| Formula | Symmetry | Case | Functional | Remark | Result |
|---|---|---|---|---|---|
| HfO2/SiO2 on Si0.75Ge0.25(001) pseudomorphically strained to Si | - | O atom (bonded to 2 Si at 1.67 Å with an angle of 158°; 1.3 Å from the defect's centre; 0.4 Å into the Si0.75Ge0.25 from the Si0.75Ge0.25/SiO2 interface at the channel's upper face) at a Si vacancy (charge -1; spin moment 1 μB; 1.7 Å into the Si0.75Ge0.25 from the Si0.75Ge0.25/SiO2 interface at the channel's upper face) in a stack | PBEsol ΔSCF on HSE06 geometries | atoms' shifts narrowly missed their lab check; one small model of the interface; the alloy is an ordered stand-in; atoms move off their sites | initial-state part of the O 1s shift (relative to the same atom without the defect) -0.22 eV; final-state (screening) part of the O 1s shift (relative to the same atom without the defect) -0.19 eV |
| ZnEt2 adsorbed on fluorinated hexagonal La2O3(0001), with 15.0 F per nm² | - | coverage 0.83 per nm², intact | RPBE-D3//r2SCAN+rVV10 | not checked against measurements; one of several forms of this termination; the surface is metastable, as it has a lower form | adsorption energy (negative if bound) -0.49 eV |
| bixbyite diindium trioxide | Ia-3 | (Mg_In–Sn_In) defect complex, in its lowest form at each charge | DD-r2SCAN | not checked against measurements | relaxation volume (charge 0) -6.4 Å³; slope of the formation energy with tensile biaxial strain in the (001) plane (charge 0, minimum over orientations) 73 meV/%; slope of the formation energy with tensile biaxial strain in the (001) plane (charge 0, maximum over orientations) 75 meV/%; slope of the formation energy with tensile strain under uniaxial stress along [110] (charge 0, minimum over orientations) 10 meV/%; slope of the formation energy with tensile strain under uniaxial stress along [110] (charge 0, maximum over orientations) 41 meV/% |
| gas-phase protolysis AlH(CH3CH(CH3)O)(CH3) + H2 → AlH2(CH3CH(CH3)O) + CH4 | - | - | PBE0-D3(BJ)//ωB97X-D3(BJ) | the same calculation in ωB97M-V missed its lab check on activation energies | activation enthalpy at 298 K (from separated reactants, singlet path) 114.9 kJ/mol |
| one extra Sb atom in amorphous SiC:H containing 42% H | - | charge -1, Fermi level at mid-gap, mean over cells' lowest sites | HSE06 on r2SCAN geometries | not checked against measurements; the glass is a bond-switching model | solution energy (against a free Sb atom) -0.04 eV |
| ordered Hf0.5Zr0.5O2 | P21 | Pt_Hf defect, an ordered alloy | DD-RSH-CAM | spin-orbit coupling matters here, and is left out; less sure for a partly filled d or f shell | transition level above valence band (-2/-4) 4.75 eV; transition level below conduction band (-2/-4) 1.97 eV |
| aminated monoclinic HfO2(001), with 3.8 bridging NH2 and 3.8 bridging OH per nm² | - | band of the scissor of NH2 bonded to two Hf (2 modes per cell) at the reacting site before the step N-H* + MoO2Cl2 → N-MoO2Cl* + HCl, 1.1 nm² cell | GGA-PBEsol | such values missed their lab check in r2SCAN+rVV10 | harmonic wavenumber (intensity-weighted mean) 1488 cm-1 |
| In-Ga-O in the amorphous phase (In:Ga at. ratio 1:2) | - | Ga atom (bonded to 4 O at 1.84 to 1.91 Å), defect-free, quenched sample 4 | HSE06 on r2SCAN geometries | such values missed their lab check; a learned potential made the glass | quadrupole coupling C_Q of ⁷¹Ga 19.6 MHz |
| 4H-carborundum | P63mc | (Cl_C–Sc_Si) defect complex, 4H polytype, charge +2, on the C site with 4 Si at 1.89 Å and the Si site with 4 C at 1.88 to 1.89 Å, atom: Sc with 4 C at 2.06 to 2.33 Å, 1 Cl at 2.49 Å and 3 Si at 2.66 to 2.67 Å, part of the defect | r²SCAN | - | Bader charge of Sc (ground state) 1.66 e |
| cubic elemental rhodium | Fm-3m | random distribution of Ge on the Rh sublattice, 5.8 per 100 lattice sites | LDA on PBEsol geometries | - | density of states at the Fermi level 1.2 states/(eV atom) |
| splitting of surface-bound Ni(CH2CHCH2) into surface-bound Ni(CH2CHCH) and one hydrogen adatom on the nickel/silicon-terminated (010) face of NiSi (b the shortest axis, c the longest) | - | - | RPBE//rev-vdW-DF2 | - | activation barrier from the adsorbed reactant 0.92 eV |
| reaction Ti(N(CH3)2)4* → Ti(N(CH3)2)3* + N(CH3)2* on Si-terminated C54-TiSi2(111) precovered with 8.8 Si per nm² | - | 1.82 nm² cell | harmonic transition-state theory on RPBE//rev-vdW-DF2 | the surface itself rearranges; the barrier may be far too high, as the path may not begin at the reactant's lowest pose; the search may have missed a lower arrangement of the layer | log10 of the backward rate constant in s⁻¹ (300 °C, per site at unit coverages) 4.1 |
| S on N's site with added H near the interface of Si3N4 on the polar faces of GaN | - | 3.9 Å into the GaN from interface 1, the Ga face, (0001), of GaN against Si3N4 | HSE | one site in one model; not checked against measurements | binding energy (positive if bound) relative to a free H atom (charge +1 before and after) -0.23 eV; binding energy (positive if bound) relative to a free H atom (Fermi level at the VBM of GaN) 2.97 eV; binding energy (positive if bound) relative to a free H atom (Fermi level at mid-gap of GaN) 1.37 eV; binding energy (positive if bound) relative to a free H atom (Fermi level at the CBM of GaN) 0.90 eV |
| cubic RuTi | Pm-3m | Y diffusion by exchange with a vacancy, on Ti's site, paired with a vacancy of Ti | RPBE on r2SCAN geometries | not checked against measurements; an upper bound; activation energies built on it missed their lab check | migration barrier (in all three dimensions) 2.44 eV; top of the highest hop in which the guest moves (above the lowest guest-vacancy pair) 1.59 eV |
| CH3OH on (CH3)3CN/Mo(110) at a precoverage of 2.9 (CH3)3CN/nm² | - | 1.75 nm² cell | optB88-vdW//rev-vdW-DF2 | the same calculation in rev-vdW-DF2 missed its lab check on clean surfaces; the clean surface's cell may differ in width | change in adsorption energy from the clean surface (positive if weaker) 0.32 eV |
| In-Zn-O in the amorphous phase (In:Zn at. ratio 1:2) | - | nearest metal to an H on metal at an O vacancy holding one H (charge +1) | r2SCAN ΔSCF | not checked against measurements; a learned potential made the glass; some sites include a lasting rearrangement of the glass | scatter (1σ) of the core-level Zn 2p binding-energy shift (over 18 sites where that is Zn) 0.19 eV |
| bare CoSi2(111), ending in a Si-Co-Si trilayer | - | ordered monolayer of the amine C8H19N (R-NH2 → RNH2*, R = octyl), 4.1 molecules per nm², 2 per cell | rev-vdW-DF2 | this kind of calculation missed its lab check; such changes were mostly too negative; not every molecule is bonded to the surface | change in work function on coating -2.41 eV |
| amorphous In-Ga-Zn oxide (In:Ga:Zn = 2:1:1) | - | In atom (with a share of the trapped electrons; neighbours O at 2.06, 2.14 and 2.16 Å; nearest metal Ga at 2.66 Å; 1.77 Å from the defect) at an O vacancy with one H 2.3 Å away (charge -1; as H on metal; the missing O was bonded to 1 In, 1 Ga and 1 Zn; the metals nearest to the vacant site are Ga at 1.6 Å, In at 1.8 Å, Zn at 2.6 Å, Zn at 2.9 Å and Ga at 3.4 Å) | LAK ΔSCF on r2SCAN geometries | not checked against measurements; a learned potential made the glass; metals trap two of the electrons, and in HSE06 such forms are almost never as stable as charge +1; without the cell's charged background, about 0.2 eV higher per unit of positive charge | core-level In 3d binding-energy shift (relative to its element's mean in the defect-free film) -0.44 eV |
| Ga vacancy near the Al2O3/In0.5Ga0.5As(001) (As-terminated) interface | - | 2.4 Å into the In0.5Ga0.5As from interface 1, the upper As-terminated (001) face of In0.5Ga0.5As against Al2O3, at a site bonded to 4 As | HISS | one site in one model; includes a wider rearrangement of the stack; the carrier is trapped on other atoms nearby; not converged with the cell's size; a lower state of another sort isn't counted; the same calculation in HSE06 missed its lab check | effective correlation energy U (charge -1) 1.56 eV |
| hexagonal tungsten monocarbide | P-6m2 | freestanding 1.28-nm-thick (0001)-oriented thin film, 9 atomic layers, both faces W-terminated, with 6.8 N atoms/nm² adsorbed in an ordered layer on the top face | PBEsol on rescaled r2SCAN geometries | - | density of states at the Fermi level (per atom of the conductor) 0.298 states/(eV atom) |
| bare GaAs (001) slab with a c(4×4)β surface reconstruction | - | neutral S atom on As's site, 1.28 nm² cell | rev-vdW-DF2//r2SCAN+rVV10 | r2SCAN+rVV10 missed its lab check; includes a rearrangement of the surface; may include the trapping of the dopant's carrier | segregation energy from the eighth atomic layer to the second atomic layer (a fourfold site next to two anions) (negative if favourable) 0.01 eV; segregation energy from the eighth atomic layer to the second atomic layer (a threefold site next to one anion) (negative if favourable) -0.42 eV |
| amorphous In-Ga-Zn-O (In:Ga:Zn = 1:2:1) | - | O atom (bonded to 1 Ga and 2 Zn; 2.87 Å from the defect) at an O vacancy holding one H (charge +1; as H on metal; the missing O was bonded to 1 In, 1 Ga and 1 Zn; nearest metals Zn at 2.0 Å, Ga at 2.0 Å, In at 2.9 Å, Ga at 3.1 Å and Ga at 3.2 Å) | LAK on r2SCAN geometries | such values missed their lab check; a learned potential made the glass | quadrupole coupling C_Q of ¹⁷O 5.10 MHz |
| nitrogen in place of carbon close to where SiO2 meets the polar surfaces of the 4H polytype of SiC | - | 3.9 Å into the 4H-SiC from interface 1, the Si face, (0001), of 4H-SiC against SiO2, at a site bonded to 4 Si | TASK | one site in one model; one charge is only metastable; a charge may be bound only by the small cell; the same calculation in HSE06 missed its lab check | transition level above valence band of 4H-SiC (+1/0) 3.15 eV |
| Si32P4O74 model of phosphosilicate glass with one phosphorus atom per eight silicon atoms | - | reaction P=O + H2 → P(H)-OH of one molecule with one P=O bond, at one 1.45 Å bond picked as typical, with the attacked P bonded to O at 1.45, O at 1.55, O at 1.58 and O at 1.58 Å, and the double bond's O to 1 P | rev-vdW-DF2 on r2SCAN+rVV10 geometries | the same calculation in r2SCAN+rVV10 missed its lab check on reaction energies; the glass is a bond-switching model | reaction energy (from the free gas and the empty glass, negative if favourable) 0.65 eV |
| cubic ordered Mg0.25Zn0.75Se | P-43m | Pd_Zn defect, an ordered alloy, with the pure elements as reservoirs | HSE | a hybrid suits this metal reservoir poorly; not checked against measurements | formation energy with Fermi level in mid gap 2.35 eV; most stable charge with Fermi level in mid gap 0.00 e; formation energy with Fermi level at valence band top (charge +1) 1.92 eV; formation energy with Fermi level at valence band top (charge 0) 2.35 eV; formation energy with Fermi level at valence band top (charge -1) 3.74 eV |
| amorphous In-Ga-Zn oxide (In:Ga:Zn = 3:2:1) | - | Ga atom (neighbours O at 1.83, 1.85, 1.85 and 1.88 Å; nearest metal In at 3.28 Å), defect-free, quenched sample 5 | r²SCAN | not checked against measurements; a learned potential made the glass | initial-state Ga 1s binding-energy shift (relative to its element's mean in the defect-free film) -0.01 eV |
| H-covered Ge(111) | - | reaction SiCl2(g) + H* → SiHCl2* (insertion in a surface bond) at a surface Ge atom, 1.25 nm² cell | rev-vdW-DF2//r2SCAN+rVV10 | not checked against measurements | adsorption energy before reaction (negative if bound) -0.48 eV; reaction energy (from the separated reactants to the product) -1.80 eV |
| clean (111) surface of platinum | - | Al atom (bonded to 9 Pt of the surface) of the adsorbed product of the step AlMe2* → AlMe* + Me* (earlier: AlMe3 monomer dissociates at its bond to Me), coverage 0.94 per nm² | r2SCAN+rVV10 | one Me had left the Al atom beforehand, which the equation doesn't show; the program warned about the relaxation's electronic state; the product may have lower forms | shortest bond length Al-Pt (to the surface) 2.39 Å; longest bond length Al-Pt (to the surface) 2.83 Å; height above the adsorbate-free surface's top heavy atom -0.1 Å |
| aqueous SiF3-OSiH3 + F⁻ reaction (Si–O cleavage, SiO2 cluster model) | - | 2 further explicit waters, etchant at 1 mol/L, associative path | r2SCAN-D4/SMD//B3LYP-D4 | this method missed its lab check | Gibbs energy of the first intermediate relative to the separated reactants (adduct, 25 °C) -48.0 kJ/mol; Gibbs energy of the second transition state relative to the separated reactants (Si-O forms, 25 °C) -30.3 kJ/mol; Gibbs energy of the second intermediate relative to the separated reactants (adduct, 25 °C) -37.6 kJ/mol; Gibbs energy of the third transition state relative to the separated reactants (2 H transfers, 25 °C) -11.1 kJ/mol; Gibbs energy of the third intermediate relative to the separated reactants (adduct, 25 °C) -18.2 kJ/mol; Gibbs energy of the fourth transition state relative to the separated reactants (Si-O breaks, 25 °C) -18.1 kJ/mol |
| elemental silicon | - | (S_Si–Sb_Si) defect complex, net spin 0 μB at charge +1 and 1 μB at charge 0 | r²SCAN | it has rearranged away from the named sites; depends on the cell's size; such barriers missed their lab check, and real ones can be far lower | Marcus capture barrier (electron capture at charge +1) 0.01 eV |
| β-Si3N4(0001) surface bearing 6.0 NH2 and 6.0 NH per nm², with 0.7 HF per nm² adsorbed | - | 1.50 nm² cell | r2SCAN+rVV10 | from a provisional projection | mean H-N ICOHP (added H bonded to 1 N) -9.06 eV; mean H-N bond order ICOBI (added H bonded to 1 N) 0.88 |
| Al0.25Ga0.75N with Si3N4 films on its polar faces | - | N dangling bond (backed by two Ga and one Al) (charge +1; 0.6 Å into the Al0.25Ga0.75N from the interface at the N face (000-1) of Al0.25Ga0.75N; nearest its centre are N at 0.0 Å, Si at 1.8 Å and Al at 1.9 Å) in a stack | PBEsol on HSE06 geometries | atoms' shifts narrowly missed their lab check; one small model of the interface; the defect has rebonded away from its first site | initial-state N 1s binding-energy shift caused by the defect (one atom 0.0 Å from the defect's centre) 0.56 eV; initial-state Si 2p binding-energy shift caused by the defect (one atom 1.8 Å from the defect's centre) 0.71 eV; initial-state Al 2p binding-energy shift caused by the defect (one atom 1.9 Å from the defect's centre) 0.32 eV; initial-state Ga 2p binding-energy shift caused by the defect (one atom 2.0 Å from the defect's centre) 0.44 eV; initial-state Ga 2p binding-energy shift caused by the defect (one atom 2.1 Å from the defect's centre) 0.44 eV; initial-state N 1s binding-energy shift caused by the defect (one atom 2.8 Å from the defect's centre) 0.32 eV |